DFT results

1. zinc-blende CdSe [No. 216]: DFT-HSE06 theoretical Eg^dir 1.095 eV [experiment: band gap 1.7 eV (zincblende, 300 K)]